Computed values

formula	case	functional	remark	IR intensity gain per cell, expressed as a single line of equal peak height [km/mol]
(101) surface of α-cristobalite SiO2 with 4.9 Q³ silanols/nm²	gain peak (mostly the C-C stretch of CH bonded to two C) in the infrared difference spectrum (after less before, reacting groups only, field normal to the surface, 20 cm-1 line width) of the step O-H* + SiPh(OMe)3 → O-SiPh(OMe)2* + MeOH, cell covering 1.6 square nanometres	r²SCAN+rVV10	not checked against measurements; the product may have lower forms	3.1
clean Si(111)-2×2 with adatoms	gain peak (mostly the Si-H stretch of SiH bonded to four Si) in the infrared difference spectrum (after less before, reacting groups only, field normal to the surface, 20 cm-1 line width) of the step Si2H6(g) → Si2H5* + H* (at an adatom and the nearest rest atom (bare Si and bare Si)), cell covering 1.5 square nanometres	r²SCAN+rVV10	not checked against measurements; this method's intensities are noisy on Si and Ge, and weak ones by twofold or more; the product may have lower forms	47
β-Si3N4(0001) (NH2: 6.0 nm⁻², NH: 6.0 nm⁻²)	gain peak (mostly the antisymmetric C-H stretch of CH3 bonded to Si) in the infrared difference spectrum (after less before, reacting groups only, field normal to the surface, 20 cm-1 line width) of the step N-H* + SiMe3Cl → N-SiMe2Cl* + CH4, cell covering 1.5 square nanometres	r²SCAN+rVV10	not checked against measurements; the product may have lower forms	6.9